formula & case & theory & total spin-up minus spin-down population of the C atoms [electrons] & total spin-up minus spin-down population of the Si atoms [electrons] \\
\hline
4H-SiC & Si-on-C antisite defect (Si$_\text{C}$), polytype 4H, quasicubic (k) site of the C sublattice, defect charge +1, total spin 1/2, local symmetry ≈ C1 & PBEsol on HSE06 geometries & 0.57 & 0.43 \\